Calculated properties

formula	symmetry	case	method	remark	result
VPtSe2Te2	-	sheet	DFT-r2SCAN	-	DOS within ~0.2 eV of E_F 0.279 states/eV per atom; spin polarization near the Fermi level 32.30 %; highest spin moment of any atom 1.392 μB
Co2 Li1 Zr2	Immm, No. 71	-3% strain applied along the [010] axis	DFT-PBEsol	doubtful: the average over energy may be far from the value at the Fermi level itself, and can even change the other way	DOS within ~0.2 eV of E_F 0.825 states/eV per atom